Simulation summary

| crystal | space group | system | functional | remark | result |
|---|---|---|---|---|---|
| monoclinic HfO2 | - | nitrogen-hydrogen pair (N_O–H_i) | r2SCAN | the host may rearrange around N_O–H_i(+5); N_O–H_i(+5) may not be converged | metastable E(5+/4+) - E_VBM 0.37 eV |
| SrGa2Sb2O7 | R32 | (10-14) surface, ending in O over Ga, O and SbO, from the bulk band edges | HSE06 | - | electron affinity 2.31 eV |